DFT results

According to LAK, cubic SrZrO3 [Pm-3m] has a VRH Poisson's ratio of 0.256, a polycrystalline longitudinal elastic wave velocity v_l of 7.488 km/s, an isotropic aggregate V_S of 4.291 km/s and a Debye temperature derived from elastic moduli of 581.2 K. When SrZrO3 (Pnma) is measured, the Poisson's ratio is 0.25.
At the PBEsol level, Ba2GaFeO4F2 [I4/mmm] (cell parameters taken from Ba2ScGaO4F2) shows a magnetic moment of 0.47 Bohr magnetons per atom.
At the PBE+D3(BJ) level, 1T-NiTe2 (under biaxial strain of +1.5% in the (10-10) plane) shows a lattice parameter c of 5.198 Å, a ρ_calc of 7.835 g/cc, an average nearest-neighbor distance of 2.575 Å, a minimum first-shell distance around Te of 2.575 Å, a maximum distance from Te to its first-shell neighbors of 2.586 Å and an ε_⊥ (normal to the (10-10) plane) of -1.077 %. Experiment gives unstrained NiTe2 (CdI2 type (C6), P-3m1) a = 3.86, c = 5.3 Å. Experiment gives unstrained NiTe2 (melonite, P-3m1) a density of 7.74 g/cm³ (calculated from cell).
At the rev-vdW-DF2 level, InB5As6 [Amm2] (at 1.5 GPa) shows a lattice parameter along the a axis of 6.914 Å, a b of 3.473 Å, a lattice parameter c of 18.84 Å, a ρ_calc of 4.539 g/cc, an average nearest-neighbor distance of 2.000 Å and a minimum first-shell distance around As of 1.865 Å.
According to PBE, BaSrTa2O6 [Amm2] (remark: doubtful: it includes the strain energy of another functional's geometry) has a ΔH_f of -2.69 eV/atom.
According to PBE+D3(BJ), In3AlNSb3 [Pmm2] (under biaxial strain of -1% in the (001) plane) has a DOS within ~0.2 eV of E_F of 0.237 states/eV per atom, an elastic strain energy of 1.371 meV/atom and an average in-plane stress (σ_xx + σ_yy)/2 (tensile > 0) of -0.626 GPa.
At the PET-OMat-S (machine-learned potential) level, ordered In0.5Al0.5Sb [R3m] shows an average volume per atom of 33.3 Å³ per atom.
At the LDA level, PbTiO3 [Amm2] shows a calculated smallest direct gap of 2.351 eV.
At the HSE03 level, Cs2MoCl6 [Fm-3m] shows a magnetic moment of 0.22 Bohr magnetons per atom.
At the PBEsol level, HfVO4 [P21/c] shows a lattice parameter along the a axis of 5.521 Å, a b of 4.692 Å, a lattice parameter c of 5.542 Å, a ρ_calc of 7.399 g/cc, an average nearest-neighbor distance of 1.937 Å and a ∠(a, c) of the conventional cell of 113.4 °.
According to PBE+D3(BJ), Sb2Se3 [Pnma] (-1.5% uniaxial deformation along [001], cell otherwise fixed) has an average nearest-neighbor distance of 2.697 Å, a minimum first-shell distance around Se of 2.648 Å and a maximum distance from Se to its first-shell neighbors of 2.783 Å.
At the LDA level, GaAl2P3 [P3m1] ((11-20)-plane biaxial strain: -1.5%, cell clamped out of plane) shows an effective mass of electrons of 0.33 m0.